Simulation summary

SrLa<sub>2</sub>S<sub>2</sub>H<sub>4</sub> (I4/mmm), using the SrAc<sub>2</sub>S<sub>2</sub>H<sub>4</sub> cell parameters
functional: M06-2X
calculated E<sub>g</sub>: 4.27 eV